DFT results

r²SCAN+rVV10 predicts that SiMe3(NMe2) adsorbed on GaN(0001), with three Cl for every four top Ga atoms (coverage 0.95 per nm², intact) (remark: not checked against measurements; the gap nearly closes, so it's sensitive to the cell and method; the slab has an unscreened polarization field) has an adsorption energy (negative if bound) of -0.49 eV. r²SCAN+rVV10 gives AsH$_3$ on the bare In$_2$O$_3$(111) surface, bixbyite structure (molecularly adsorbed at 0.56 per nm²) (remark: not checked against measurements; at best metastable, as a reacted form is lower in r2SCAN+rVV10) an adsorption energy (negative if bound) of -0.61 eV.